Simulation summary

Calculations on S5SeZr3 (space group R3) (-1% (0001) biaxial strain) with PET-OMAD-S+D3(BJ) (machine-learned potential) yield an elastic strain energy of 1.974 meV per atom and an avg. in-plane stress (+ = tension) of -1.555 GPa.
Calculations on Au2In7Sn (space group P1) with HISS yield a mean atomic volume of 24.7 Å³/atom.